diamond-cubic Ge (Fd-3m, cubic), Y_Ge center by r2SCAN → yttrium Bader net charge at a total defect charge of +1 1.66 e, yttrium Bader net charge at a total defect charge of -1 1.70 e
Al7BN8 (Cm), Y on Al's site, an ordered alloy, on the 4b site with 4 N neighbours at a mean 1.90 Å by r2SCAN → yttrium Bader net charge at a total defect charge of +3 2.03 e, yttrium Bader net charge at a total defect charge of +2 2.04 e, yttrium Bader net charge at a total defect charge of 0 1.97 e, yttrium Bader net charge at a total defect charge of -1 1.79 e, yttrium Bader net charge at a total defect charge of -2 1.83 e